amorphous HfO2 with 6.7 OH per nm², reaction O-H* + Hf(OtBu)4 → O-Hf(OtBu)3* + tBuOH (Hf(OtBu)4 = tetrakis(tert-butoxo)hafnium) at a full inhibitor layer of butylphosphonic acid (bound by BuPO3H2 + OH* → PC4H10O3* + H2O; 3.3 per nm²), less one molecule per cell,, 1.19 nm² cell, gas at 10 Pa / transition-state theory on r2SCAN+rVV10 (remark: not checked against measurements; a surface atom is drawn up, over an unknown barrier; one patch of a glass that a learned potential made; the separated products may be too high; with estimated vibrations) / −k<sub>B</sub> d ln k<sub>des</sub>/d(1/T) of the gaseous product at 250 °C: 0.84 eV / log10 of the pre-exponential factor for product desorption in s⁻¹ at 250 °C: 19.1 / log10 of the desorption rate constant of the gaseous product in s⁻¹ at 250 °C: 11.0
electron-induced heterolytic cleavage CF<sub>3</sub>CHO → CF<sub>3</sub>CO⁺ + H⁻ in the gas phase, parent molecule: trifluoroacetaldehyde / CCSD(T)//ωB97X-D3(BJ) (remark: not checked against measurements) / thermochemical threshold E<sub>th</sub>(0 K): 11.75 eV